First-principles data

Q: What does r2SCAN+D3(BJ)-ATM give for a Cu atom occupying a Cd lattice site in CdMg3O4 (space group #31) (1 out of 4) (remark: doubtful: it includes the strain energy of another functional's geometry)?
A: The ΔE_sub is 1.80 eV.

Task: estimate the DFT-r2SCAN result for SrLaCuS3 (space group Cmcm).
Answer: atomic volume 23.8 Å^3/atom

Q: What does DFT-r2SCAN give for AuPb2I7 (100) (space group #2) (d_slab = 12.9 Å)?
A: The E_vac − E_CBM is 5.04 eV.

Task: estimate the DFT-PBEsol result for a Cd atom occupying a Bi lattice site in Bi2RuSc3Y3 (space group #157) (1 out of 6).
Answer: ΔE_sub 1.70 eV

Task: estimate the DFT-r2SCAN result for a Co atom occupying a W lattice site in WCaO4 (space group #15) (1 out of 4) (remark: doubtful).
Answer: calculated max. energy gap near E_F 1.762 eV

Task: estimate the DFT (LDA) result for a Ti atom occupying a Ca lattice site in BiPd6Ca (space group #123) (1 out of 4).
Answer: density of states N(E) averaged over approximately E_F ± 0.4 eV 0.510 states/eV per atom

Task: estimate the PET-OMat-S (machine-learned potential) result for a B atom occupying a N lattice site in CuCo3N (space group #221) (1 out of 8).
Answer: ΔE_sub 0.81 eV

Task: estimate the r2SCAN+SOC result for a Zr atom occupying a W lattice site in MoPt2-type Pt2W (1 out of 9).
Answer: density of states N(E) averaged over approximately E_F ± 0.4 eV 0.480 states/eV per atom

Q: What does DFT-HSE06 give for a Si atom occupying a C lattice site in TaHfCN (space group #156) (1 out of 9)?
A: The density of states N(E) averaged over approximately E_F ± 0.4 eV is 0.158 states/eV per atom.

Task: estimate the DFT-r2SCAN result for Al2BaTe4 (100) (space group #125) (d_slab = 4.2 Å).
Answer: E_vac − E_CBM 3.02 eV

Q: What does DFT (LDA) give for a Bi atom occupying a Se lattice site (site 7 of 7) in Zn4Mg3Se7 (space group #160) (1 out of 21) (remark: doubtful: it includes the strain energy of another functional's geometry)?
A: The ΔE_sub is 3.81 eV.

Task: estimate the HISS+SOC result for SnPbK2As2 (11-20) (space group #156) (d_slab = 8.4 Å).
Answer: calculated band gap E_g 1.06 eV

Task: estimate the optB86b-vdW result for stannite HgCu2GeS4 (space group #121).
Answer: calculated electronic gap between occupied and empty levels 0.051 eV

Task: estimate the vdW-DF2 result for Nb2Hf2S7Te (space group #8).
Answer: density of states N(E) averaged over approximately E_F ± 0.4 eV 0.488 states/eV per atom

Task: estimate the PET-OMat-S (machine-learned potential) result for MgGaAlSe3Te (space group P1).
Answer: Hill-averaged shear modulus G_H 17.40 GPa, aggregate Young's modulus Y (VRH) 43.87 GPa, Poisson's ratio (Hill) 0.260, longitudinal acoustic velocity (polycrystalline average) 3.619 km/s, S-wave velocity of the polycrystalline material 2.059 km/s and Debye temperature from elastic wave velocities 224.2 K

Q: What does PBEsol+SOC give for a Ce atom occupying a Ba lattice site in cubic BaSi2 (1 out of 8) (remark: doubtful: the moment doesn't fit the electron count, so bands are partly filled on this k-mesh)?
A: The cell spin magnetic moment is 0.784 μB, the largest local magnetic moment (spin contribution) is 0.796 μB and the largest magnitude of the atomic orbital moment μ_L is 0.736 μB.